First-principles data

According to RPBE//r²SCAN+rVV10, the reaction PH3(g) → PH2* + H* (dissociative adsorption) at the two atoms of one dimer (bare Si and bare Si) on clean Si(001)-2×1 with a single Ge atom immediately beneath the site (periodic surface cell, 2.36 nm²) (remark: not checked against measurements) has a pre-reaction adsorption energy, negative when bound of -0.72 eV and an E_rxn (product vs. separated reactants) of -1.75 eV. According to rev-vdW-DF2//r²SCAN+rVV10, the etch step (*O)3Si(CH3) + HF(g) → (*O)3SiF + CH4(g) (HF replacing CH3) on amorphous SiO2 with 4.1 Si-CH3 per nm² (Si site, starting bonds (Å): O 1.62, O 1.64, O 1.67, C 1.85, cell 1.45 nm²) (remark: not checked against measurements; one patch of a glass that a learned potential made; one site of one small amorphous model) has a binding energy of the reactant on the surface before reaction (negative if bound) of -0.41 eV. At the r²SCAN+rVV10 level, the reaction O-H* + InMe3 → O-InMe2* + CH4 (first ligand exchange) on Si(100)-2×1 saturated with coadsorbed OH and H (one pair per dimer, all OH on one side of the row) (slab area 1.18 nm² per cell) (remark: not checked against measurements) shows a reactant E_ad (negative for exothermic adsorption) of -0.93 eV, a ΔE from infinitely separated reactants to infinitely separated products of -1.80 eV, an E(adsorbed products before desorption) − E(separated reactants) of -1.97 eV and a desorption energy of the gas-phase product of 0.17 eV. At the r²SCAN+rVV10 level, the ligand transfer F* + SiCl4 → Cl* + SiFCl3, which hands Cl to the added Hf atom (originally bonded to 6 F) on HfF4(100) with one added HfF4 unit (1.52 nm² cell) (remark: not checked against measurements) shows a binding energy of the reactant on the surface before reaction (negative if bound) of -0.61 eV, a ΔE_r from isolated reactants to desorbed products of -0.09 eV, an energy of reaction from the isolated reactants to the adsorbed products, without desorption of -0.77 eV, a product desorption energy of 0.68 eV and a reaction energy ΔE = E(separated products) − E(separated reactants), lowest-energy surface structure found of -0.29 eV. At the ωB97M-V//r²SCAN+rVV10 level, the reaction O-MoCl4* + H2O → O-MoCl3(OH)* + HCl (co-reactant's ligand exchange; following O-H* + MoCl5 → O-MoCl4* + HCl; the grafted Mo is bonded to two O of the surface) on hydroxylated monoclinic HfO2(-111) with 2.3×10¹⁴ cm⁻² terminal and 2.3×10¹⁴ cm⁻² bridging OH groups (periodic surface cell, 1.31 nm²) (remark: not checked against measurements) shows a pre-reaction adsorption energy, negative when bound of -1.32 eV, a reaction energy after desorption of the gaseous product, relative to the separated reactants of 0.41 eV, a ΔE_rxn from the separated reactants to the separated products, at the most favourable site found of -0.13 eV, an energy of reaction from isolated reactants to adsorbed products, before any product desorbs of 0.13 eV and a desorption energy of the gaseous product of 0.28 eV. According to RPBE//r²SCAN+rVV10, the reaction N-H* + Mo(NtBu)2(NMe2)2 → N-Mo(NtBu)2(NMe2)* + HNMe2 (first ligand exchange) on β-Si3N4(0001) with 6.0 NH2 and 6.0 NH per nm² (1.50 nm² cell) (remark: not checked against measurements) has a pre-reaction adsorption energy, negative when bound of 0.54 eV, a reaction energy after desorption of the gaseous product, relative to the separated reactants of 0.53 eV and an energy of reaction from isolated reactants to adsorbed products, before any product desorbs of 2.06 eV. According to r²SCAN+rVV10, the ligand transfer O* + Hhfac → O-H* + hfac*, which hands hfac to a top Ni atom (originally bonded to 5 O) on bare NiO(100) (1.38 nm² cell) (remark: not checked against measurements) has a binding energy of the reactant on the surface before reaction (negative if bound) of -1.19 eV and a product energy with respect to the separated reactants of -2.08 eV. At the r²SCAN+rVV10 level, the reaction SiH2(g) + H* → SiH3* (insertion in a surface bond) at a surface Si atom at a step's edge on hydrogen-terminated 4H-SiC (000-1) with bilayer-height steps (periodic surface cell, 2.62 nm²) (remark: not checked against measurements; a structure isn't fully relaxed) shows a pre-reaction adsorption energy, negative when bound of -1.17 eV and an E_rxn (product vs. separated reactants) of -2.60 eV. According to HSE06-D3(BJ)//r²SCAN+rVV10, the reaction C2H4(g) → C2H4* (addition to dangling bonds; one C atom bonds to each site) at the two atoms of one dimer (bare Ge and bare Ge) on H/Ge(001)-(2×1), H-covered everywhere but the reaction site (periodic surface cell, 2.56 nm²) (remark: not checked against measurements) has a pre-reaction adsorption energy, negative when bound of -0.69 eV and an E_rxn (product vs. separated reactants) of -1.59 eV. At the ωB97M-V//r²SCAN+rVV10 level, the ligand transfer F* + SiCl4 → Cl* + SiFCl3, which hands Cl to a top La atom (originally bonded to 9 F; already with 1 Cl in place of as many F) on LaF3 (0001) (1.33 nm^2 surface supercell) (remark: not checked against measurements) shows a binding energy of the reactant on the surface before reaction (negative if bound) of -0.68 eV.